Simulation summary

tetragonal GaNi$_2$Fe in No. 123 by DFT (r2SCAN) (remark: doubtful) → cell volume per atom 11.7 Å3/atom
trigonal MnN$_2$S$_2$ in No. 164 by CAM-B3LYP → maximum local spin moment 3.370 μ_B
cubic CoMn in No. 221 by PBEsol+SOC → density of electronic states g(E) within roughly 0.2 eV on either side of the Fermi level 0.897 states/eV per atom, maximum local spin moment 2.730 μ_B, largest magnitude of the atomic orbital moment μ$_L$ 0.041 μ_B
trigonal Al$_5$InSbAs$_5$ in No. 156, under 4 GPa by hybrid DFT (HSE06) → relative volume change -5.112 %